Simulation summary

The reaction O-H* + Ru(EtCp)2 → O-Ru(EtCp)* + EtCpH (Ru(EtCp)2 = bis(ethylcyclopentadienyl)ruthenium) at a full inhibitor layer of aniline (bound by aniline + OH* → C6H6N* + H2O; 2.7 per nm²), less one molecule per cell, on amorphous TiO2 with 4.1 OH per nm² (1.46 nm² cell, gas at 10 Pa) was studied in transition-state theory on r2SCAN+rVV10 (remark: not checked against measurements; an unconfirmed saddle; one patch of a glass that a learned potential made; the separated products may be too high; with estimated vibrations), where its log10 of the net rate per site in s⁻¹, ignoring competing reactions (150 °C) equals -11.2, its log10 of the net rate per site in s⁻¹, ignoring competing reactions (250 °C) equals -9.1 and its log10 of the net rate per site in s⁻¹, ignoring competing reactions (350 °C) equals -7.7.

Within r2SCAN-D4//ωB97X-D3(BJ), gaseous PbS (name: lead monosulfide) (remark: not checked against measurements) is found to have a vertical ionization energy of 9.11 eV, an adiabatic ionization energy of 8.79 eV, a vertical electron affinity of 1.03 eV, an adiabatic electron affinity of 1.18 eV and an anion vertical detachment energy of 1.20 eV.

A C atom (in CH3; bonded to 3 H, and to Ga of the surface) of reacted GaMe3 (split into C2H6Ga (on O) and CH3 (on Ga)) on amorphous InGaZnO4 with 6.9 OH groups/nm² (adsorption density 0.86 nm⁻²) was studied in r2SCAN+rVV10 (remark: one small patch, and a learned potential made the glass; the surface is metastable, as it has a lower form; other products may be lower), where its bond length C-H equals 1.09 Å, its bond length C-Ga (to the surface) equals 1.95 Å and its height above the adsorbate-free surface's top heavy atom equals 0.9 Å.

adsorbed CH3Cl on Ru(0001) was studied in rev-vdW-DF2, where its zero-point energy change on adsorption equals 0.02 eV, its net Bader charge on the adsorbate equals 0.03 e, its work function change on adsorption (one adsorbate per 1.02 nm²) equals -0.82 eV and its highest harmonic wavenumber of the adsorbate equals 3080 cm-1.

the 4H polytype of SiC (P6₃mc) in which nitrogen occupies 1.56% of the carbon sites (7.6×10²⁰ dopants per cm³) (charge-neutral periodic doping, quasicubic site bonded to 4 silicon atoms, cell fixed to the undoped r2SCAN lattice, dopant site symmetry 3m, no spin-orbit interaction) was studied in HSE06 on r2SCAN geometries (remark: this method missed its lab check; another form is close in energy, and other methods may prefer it), where its optical effective mass of the electrons equals 0.409 m_e and its unscreened plasma energy equals 1.60 eV.

Within CCSD(T)//PBE0-D3(BJ), the gas-phase reaction SiF4(NH3) → SiF4 + NH3 (remark: not checked against measurements) is found to have a bond dissociation enthalpy at 298 K of 27.1 kJ/mol.

H-adsorbed monolayer MoS2 at a coverage of 1.4 H nm⁻² (simulation cell with a 1.40 nm² cross-section parallel to the surface) was studied in RPBE//r2SCAN+rVV10, where its shift of the vacuum level from the unmodified surface (against the potential deep in the slab) equals -0.30 eV.

Within DFT-PBEsol, wurtzite AlN with Sc on 16.7% of the cation sites ((0001) film at -2% biaxial strain, one quasi-random Al40Sc8N48 cell) (remark: the same calculation in r2SCAN+rVV10 missed its lab check) is found to have an optical permittivity perpendicular to c of 4.96 and an optical permittivity along c of 5.22.